Computed values

Crystal	Space group	Case	Theory	Result
PdMnSb4	P2/m	-	DFT-r2SCAN	volume 24.1 Å³ per atom
Ti4Si2C3	P-3m1	-	DFT-r2SCAN	formation energy -0.74 eV per atom
Sb2SeBr4	P1	(010) surface	r2SCAN+rVV10	surface energy 0.23 J/m²
InGa2AlAs4	Pmn21	-	r2SCAN+rVV10	net magnetic moment 0.00 μB per atom